First-principles data

Crystal	Space group	System	Theory	Remark	Result
single Ru adatom on the W_0.75Ir_0.25 top layer of W(110)	-	-	r²SCAN+rVV10	the added element's arrangement is assumed	distance to the nearest W atom (at its lowest site) 2.36 Å; height above the clean surface's outermost atom (at its lowest site) 1.78 Å; Bader charge (at its lowest site) -0.45 e; magnitude of its Hirshfeld spin moment (at its lowest site) 0.00 μB
chlorine-covered silicon (110) surface	-	reaction SiH4(g) + Cl* → H* + SiH3Cl(g) (exchange with a surface group; the two bonds swap partners) at a surface Si atom, 1.25 nm² slab cell	transition-state theory on ωB97M-V//r²SCAN+rVV10	not checked against measurements; includes the strain of a crowded layer	log10 of the rate of crossing the barrier in s⁻¹ (from the gas at 1 Torr, per free site, 400 °C) -14.6; log10 of the rate of crossing the barrier in s⁻¹ (from the gas at 1 Torr, per free site, 600 °C) -10.7; log10 of the rate of crossing the barrier in s⁻¹ (from the gas at 1 Torr, per free site, 800 °C) -8.2; log10 of the rate of crossing the barrier in s⁻¹ (from the gas at 1 Torr, per free site, 1000 °C) -6.4
free-standing ZrO₂ slab (parent phase: polar orthorhombic Pca21, orientation: (111), cation layers: 5)	-	bulk P along [001], H₂O surface density of 5 per 46 Å² on each of the two faces	one-shot HSE06 on r²SCAN+rVV10 orbitals and geometries	not checked against measurements	energy of the crystal that it was cut from relative to the bulk monoclinic (P21/c) phase 62.4 meV per cation
the gas-phase ion-pair formation e⁻ + MoBr2(CO)2 → MoBr(CO)2⁺ + Br⁻ + e⁻	-	-	ωB97M-V//ωB97X-D3(BJ)	not checked against measurements; a ground state's spin is unsure	thermochemical threshold energy at 0 K 7.85 eV
Mg + Lu system (two neutral atoms in free space)	-	lowest-lying state found, central collision (b = 0), energy in the centre-of-mass frame	scalar-relativistic CCSD(T)	not checked against measurements	distance of closest approach (at 1000 eV) 0.533 Å; distance of closest approach (at 3000 eV) 0.3674 Å
zinc blende boron nitride	-	vacancy-assisted diffusion of substitutional arsenic on nitrogen sites, path: the lowest for long-range travel, charge +1	HSE	not checked against measurements	migration barrier 7.27 eV; migration volume (positive if pressure raises the barrier) 3.6 Å³; slope of the migration barrier with tensile biaxial strain in the (001) plane (minimum over orientations) -384 meV/%; slope of the migration barrier with tensile biaxial strain in the (001) plane (maximum over orientations) 253 meV/%; slope of the migration barrier with tensile strain under uniaxial stress along [110] (minimum over orientations) -255 meV/%; slope of the migration barrier with tensile strain under uniaxial stress along [110] (maximum over orientations) 157 meV/%
LiHg₃	P6₃/mmc, No. 194	r2SCAN-relaxed structure	LAK + Boltzmann transport with a constant mean free path	the same calculation in r2SCAN missed its lab check	apparent carrier density from the size of the mean Hall coefficient at 295 K 3.53 ×10²² cm⁻³; Hall mobility at 295 K per nm of mean free path 1.28 cm²/(V s)
gas-phase DEA reaction SeH(NCO) + e⁻ → Se(NCO) + H⁻	-	-	ωB97M-V//ωB97X-D3(BJ)	not checked against measurements	thermochemical threshold energy at 0 K 2.18 eV
4H-silicon carbide	-	vacancy–germanium complex (V_C–Ge_Si), 4H polytype, charge -1, spin 1/2, on the hexagonal site of C and the hexagonal site of Si, about C1 symmetry	HSE	-	net spin on all the C atoms 0.30 electrons; net spin on all the Ge atoms 0.09 electrons; net spin on all the Si atoms 0.61 electrons
pseudomorphic Fe on W(100)	-	-	GGA-PBEsol	the same calculation in r2SCAN+rVV10 missed its lab check on wetting	energy per atom to add monolayer 1 from the unstrained bulk metal (negative if it wets) -0.62 eV; energy per atom to add monolayer 2 from the unstrained bulk metal 0.15 eV; energy per atom to add monolayer 3 from the unstrained bulk metal 0.18 eV; change in surface energy from the first monolayer, against the bulk metal -1.00 J/m²; binding energy per atom of the first monolayer against free atoms (positive if bound) 6.28 eV; energy per atom to bury the first monolayer under the substrate's top layer 0.89 eV
bilayer of WSSe (S-W-Se from the bottom) on MoSSe (S-Mo-Se from the bottom) sliding from AbA BcB to AbA CaC stacking	-	stacking listed bottom to top, anions in uppercase, layers strained to a common in-plane lattice constant	rev-vdW-DF2	not checked against measurements; sensitive to the choice of valence shells	interlayer binding energy (in AbA BcB stacking) 22.73 meV/Å²; sliding barrier (out of AbA BcB stacking) 19.40 meV per unit cell; sliding barrier per area (out of AbA BcB stacking) 2.147 meV/Å²; sliding barrier (out of AbA CaC stacking) 12.80 meV per unit cell; peak interlayer shear stress (out of AbA BcB stacking) 557 MPa
the aqueous conversion of [Cu(C6H4N3)(H2O)4]⁺ (square pyramidal, doublet, ligand bound by 1 ring N) to [Cu(C6H4N3)(H2O)5]⁺ (octahedral, doublet, ligand bound by 1 ring N)	-	balanced by liquid water; ligand, in any protonation state: benzotriazole	PBE0-D3(BJ)/SMD//B3LYP-D4 with no outer waters	not checked against measurements	standard Gibbs energy change at 25 °C 4.0 kJ/mol